DFT results

compound  system  method  remark  result
clean TiN(100)  reaction [C2H3O2]* + MoCl5 → Cl* + [C2H3O2]MoCl4* at a full inhibitor layer of acetic acid (bound by AcOH → C2H3O2* + ½ H2; 5.6 per nm²), cell footprint 1.78 nm², gas pressure set to 10 Pa  transition-state theory on rev-vdW-DF2//r2SCAN+rVV10  not checked against measurements; each molecule is taken to wait as the bound ion; from a constrained structure, not a true saddle; its electronic state is in doubt; with estimated vibrations  log10(k_rev/s⁻¹) at 400 °C 9.8
bare ruthenium(0001)  reaction HfI4 → HfI3* + I* at a full inhibitor layer of acetylacetone (enol) (bound by Hacac → C5H7O2* + ½ H2; 2.5 per nm²), less one molecule per cell,, cell footprint 1.57 nm², gas pressure set to 10 Pa  transition-state theory on optB88-vdW//r2SCAN+rVV10  not checked against measurements; from a constrained structure, not a true saddle; the inhibitors move aside, over an unknown barrier; with estimated vibrations  log10(k_rev/s⁻¹) at 250 °C 12.5; lg of the reactive collision probability at the surface at 250 °C 0.0
bare Cu(111)  reaction HfCp(NMe2)3 → C11H22HfN3* + H* (by C-H scission; HfCp(NMe2)3 = (cyclopentadienyl)tris(dimethylamido)hafnium) at a full inhibitor layer of butylamine (bound by BuNH2 → C4H10N* + ½ H2; 6.1 per nm²), less one molecule per cell,, 1.48 nm² cell, gas at 10 Pa  transition-state theory on r2SCAN+rVV10  not checked against measurements; a higher saddle may lie on the way; a product has no bond to the surface, and might desorb; a surface atom is drawn up, over an unknown barrier; an unconfirmed saddle; with estimated vibrations  log10(k_rev/s⁻¹) at 250 °C 9.5
OH-terminated amorphous SiO₂ (4.1 OH nm⁻²)  reaction [C4H10O2Si]H* + HfCp(NMe2)3 → [C4H10O2Si]Hf(C5H5)(NMe2)2* + HNMe2 (HfCp(NMe2)3 = (cyclopentadienyl)tris(dimethylamido)hafnium) at a full inhibitor layer of butyltrihydroxysilane (bound by Si(nBu)(OH)3 + H* → SiC4H11O2* + H2O; 2.8 per nm²), less one molecule per cell,, cell footprint 1.45 nm², gas pressure set to 10 Pa  transition-state theory on optB88-vdW//r2SCAN+rVV10  not checked against measurements; one patch of a glass that a learned potential made; the slab has a lower form; with estimated vibrations  log10(k_rev/s⁻¹) at 250 °C 6.8; lg of the reactive collision probability at the surface at 250 °C 0.0
bare W(110)  reaction C4H11OSi* → CH3* + C3H8OSi* at a full inhibitor layer of methoxytrimethylsilane (bound by SiMe3(OMe) → SiC4H11O* + ½ H2; 2.7 per nm²), 1.48 nm² cell  transition-state theory on rev-vdW-DF2//r2SCAN+rVV10  r2SCAN+rVV10 missed its lab check on layers' densities and losses; a product that is written as adsorbed lies loose; other bonds change too; some of the layer's molecules broke further as it was packed; the products may lie far above their lowest places  log10(k_rev/s⁻¹) at 250 °C 7.6
bare molybdenum(110)  reaction MoO2Cl2 → MoO2Cl2* (between the inhibitors) at a full inhibitor layer of ethanethiol (bound by EtSH → C2H5S* + ½ H2; 5.9 per nm²), cell footprint 1.54 nm², gas pressure set to 10 Pa  transition-state theory on optB88-vdW//r2SCAN+rVV10  not checked against measurements; from a constrained structure, not a true saddle; the inhibitors move aside, over an unknown barrier; the top may be a constrained point on the way into the layer; with estimated vibrations  log10(k_rev/s⁻¹) at 400 °C -6.3; lg of the reactive collision probability at the surface at 400 °C -4.0
amorphous HfO2 with 6.7 OH per nm²  reaction O-H* + Hf(NEtMe)4 → O-Hf(NEtMe)3* + HNEtMe (Hf(NEtMe)4 = tetrakis(ethylmethylamido)hafnium) at a full inhibitor layer of acetylacetone (enol) (bound by Hacac + OH* → C5H7O2* + H2O; 3.3 per nm²), 1.19 nm² cell, gas at 10 Pa  transition-state theory on r2SCAN+rVV10  not checked against measurements; a surface atom is drawn up, over an unknown barrier; an unconfirmed saddle; one patch of a glass that a learned potential made; with estimated vibrations  log10(k_rev/s⁻¹) at 250 °C 5.6; lg of the reactive collision probability at the surface at 250 °C -23.2
amorphous Si₃N₄ with 4.3×10¹⁴ cm⁻² NH₂ and 4.3×10¹⁴ cm⁻² NH  reaction BuNH2 → C4H11N* (in which the surface's N-Si bond parts; BuNH2 = butylamine), cell footprint 1.16 nm², gas pressure set to 10 Pa  transition-state theory on ωB97M-V//r2SCAN+rVV10  r2SCAN+rVV10 missed its lab check on sticking probabilities; its edge-sharing tetrahedra may be unusually reactive; one patch of a glass that a learned potential made; other bonds change too; the slab has a lower form  log10(k_rev/s⁻¹) at 250 °C -1.0
OH-terminated amorphous Al₂O₃ (7.2 OH nm⁻²)  reaction O-H* + Mo(NtBu)2(NMe2)2 → O-Mo(NtBu)2(NMe2)* + HNMe2 (Mo(NtBu)2(NMe2)2 = bis(tert-butylimido)bis(dimethylamido)molybdenum) at a full inhibitor layer of acetylacetone (enol) (bound by Hacac + OH* → C5H7O2* + H2O; 3.6 per nm²), cell footprint 1.11 nm², gas pressure set to 10 Pa  transition-state theory on r2SCAN+rVV10  not checked against measurements; a surface atom is drawn up, over an unknown barrier; an unconfirmed saddle; one patch of a glass that a learned potential made; the slab has a lower form; with estimated vibrations  log10(k_rev/s⁻¹) at 250 °C 9.7; lg of the reactive collision probability at the surface at 250 °C -17.6
clean (001) surface of C54-TiSi₂  reaction Ru(chd)(CO)3 → Ru(chd)(CO)2* + CO* (with further changes of bonds; Ru(chd)(CO)3 = tricarbonyl(1,3-cyclohexadiene)ruthenium), cell footprint 1.57 nm², gas pressure set to 10 Pa  transition-state theory on r2SCAN+rVV10  this method missed its lab check on sticking probabilities; other bonds change too; the slab has a lower form; with estimated vibrations  log10(k_rev/s⁻¹) at 250 °C 0.8; lg of the reactive collision probability at the surface at 250 °C 0.0
OH-terminated wz-CoO(0001), 5.7 bridge-bonded OH per nm², a model for cobalt's native oxide  reaction [C2H3O2]* + MoO2Cl2 → Cl* + [C2H3O2]MoO2Cl* at a full inhibitor layer of acetic acid (bound by AcOH + OH* → C2H3O2* + H2O; 5.7 per nm²), cell footprint 1.40 nm², gas pressure set to 10 Pa  transition-state theory on rev-vdW-DF2//r2SCAN+rVV10  not checked against measurements; from a constrained structure, not a true saddle; in the adsorbed product the ligand only bridges to the surface; this method nearly closes the oxide's gap; with estimated vibrations  log10(k_rev/s⁻¹) at 400 °C 10.4
OH-terminated amorphous Ta₂O₅ (4.7 OH nm⁻²)  reaction O-H* + HfCl4 → O-HfCl3* + HCl at a full inhibitor layer of acetic acid (bound by AcOH + OH* → C2H3O2* + H2O; 3.9 per nm²), less one molecule per cell,, cell footprint 1.27 nm², gas pressure set to 10 Pa  transition-state theory on r2SCAN+rVV10  not checked against measurements; one patch of a glass that a learned potential made; other bonds change too; the slab has a lower form; with estimated vibrations  log10(k_rev/s⁻¹) at 250 °C 10.0; Ea,des of the gaseous product at 250 °C (Arrhenius) 0.44 eV; log10 of the prefactor of desorption of the gaseous product in s⁻¹ at 250 °C 15.5; base-10 logarithm of the product desorption rate constant in s⁻¹ at 250 °C 11.2